Simulation summary

[transition-state theory on optB88-vdW//r2SCAN+rVV10] clean W(110), reaction Ru(dmpd)2 → C14H21Ru* + H* (by C-H scission; Ru(dmpd)2 = bis(2,4-dimethylpentadienyl)ruthenium), surface cell area 1.13 nm², p = 10 Pa (remark: r2SCAN+rVV10 missed its lab check on sticking probabilities; crowded by its periodic images): log10 of the reverse rate constant in s⁻¹ at 250 °C = 3.2, decadic logarithm of the reaction probability per incident molecule at 250 °C = 0.0